With RPBE, we obtain for P at the Σ9 symmetric tilt grain boundary with [1-10] tilt axis and (114) habit plane in fcc Rh (one solute atom per 1.23 nm²) (remark: only its sign in r2SCAN was checked against measurements; the fracture surfaces are metastable) a Rice-Wang change in the work of separation per solute atom (negative if embrittling) (solute at its most stable site on either fracture surface) of -1.51 eV.
Calculations on the reaction CNH2* → NH2* + C* on Si-terminated TiSi(210) (axes b < c < a) with harmonic transition-state theory on optB88-vdW//rev-vdW-DF2 (remark: the same calculation in rev-vdW-DF2 missed its lab check on barriers; the surface itself rearranges) yield a log10 of the backward rate constant in s⁻¹ (300 °C, per site at unit coverages) of 0.3.
Calculations on the elementary step AlBrI<sub>3</sub>* + * → AlBrI<sub>2</sub>* + I* on Al<sub>3</sub>Ti(110) with Al termination with r2SCAN+rVV10//rev-vdW-DF2 (remark: this method puts whole depositions too far uphill) yield a reaction energy (each species adsorbed separately) of -1.06 eV.
Calculations on the gas-phase dissociation PhOMe⁻ (in loosely held pieces) → C7H7O (SMILES [CH2]Oc1ccccc1) + H⁻ (parent molecule: anisole) with ωB97M-V//ωB97X-D3(BJ) (remark: not checked against measurements; the ion is at best metastable) yield a dissociation energy at 0 K of 2.93 eV.
Calculations on the fourth intermediate in the aqueous cleavage of the Si-O bond of Si(CH2SiH3)(OH)2-OSiH3 (a cluster model of a low-k film or a silane's monolayer) by HF with H3O⁺ (3 further explicit waters, etchant at 1 mol/L, its parts already together, associative path; at this point: adduct) with B3LYP-D4/C-PCM yield a Si-O distance (bond to the leaving group) of 2.001 Å, a Si-F distance (new bond) of 1.706 Å and an angle between the new bond and the bond to the leaving group of 175 degrees.
With harmonic transition-state theory on optB88-vdW//rev-vdW-DF2, we obtain for the reaction Ta(HBr)(NH)Br* → Ta(NH)Br* + HBr* on N-terminated ε-TaN(10-11) (remark: the same calculation in rev-vdW-DF2 missed its lab check on barriers; the saddle is mainly another motion than the bond's breaking; further bonds break past the saddle) a log10 of the forward rate constant in s⁻¹ (200 °C) of 7.5, a log10 of the forward rate constant in s⁻¹ (300 °C) of 8.4, a log10 of the forward rate constant in s⁻¹ (400 °C) of 9.0 and a log10 of the backward rate constant in s⁻¹ (300 °C, per site at unit coverages) of 4.9.
Calculations on the reaction Hf* + F* + CH4(g) → Hf(CH3)* + HF(g) at a top Hf atom (originally bonded to already come out onto the surface, 6.3 Å from its site, and has 6 F) on fluorinated (-111)-oriented slab of monoclinic HfO<sub>2</sub> with 18.3 × 10¹⁴ fluorine atoms per cm² (in a rebuilt form of the surface, 1.31 nm² cell) with ωB97M-V//r2SCAN+rVV10 (remark: not checked against measurements; the surface has many rebuilt forms, and lower ones may exist; the surface is metastable, as it has a lower form) yield a reaction energy of the ligand's uptake of 2.31 eV.
With PBEsol on r2SCAN+rVV10 geometries, we obtain for Y substituting for Hf paired with an O vacancy at the 180° domain wall on (100) in polar orthorhombic (Pca2₁) Hf<sub>0.5</sub>Zr<sub>0.5</sub>O<sub>2</sub> (with the tetragonal pattern reversed and the polar layers in register, cations ordered in planes that alternate along c, charge +1, defect at (0, 0, 0) and (0.25, -0.25, 0.25) of the non-polar parent's cell, 3-fold O site, one defect per 51 Å² of wall) (remark: not checked against measurements; the wall slides freely from some places; uncorrected for its images' field, which can attract the wall) a binding energy to the wall (positive if they attract) of 1.190 eV.